DFT results

Cs2SnBr2Cl2I2 in Fmmm was studied in HSE06 (remark: doubtful: it includes the strain energy of another functional's geometry), where its mixing enthalpy with respect to I4/mmm Cs2SnBr4I2 and I4/mmm Cs2SnCl4I2 equals 1.796 meV/atom.